Formula & Symmetry & System & Method & Remark & ¹³⁹La isotropic hyperfine coupling constant [MHz] & Anisotropic ¹³⁹La hyperfine coupling constant b (A∥ = a + 2b) [MHz] \\
\hline
hexagonal La$_{2}$O$_{3}$ & P-3m1, no. 164 & Co at the La position (Co$_{\mathrm{La}}$), charge -2, spin 1, about C1 symmetry, nucleus: La with 7 O at 2.37 to 2.71 Å and 1 Co at 3.10 Å, 3.1 Å from the atom with the most spin & DD-PBE0 on HSE06 geometries & hardly checked against measurements for such a metal; the isotropic part lacks core polarization & -3.52 & -0.52 \\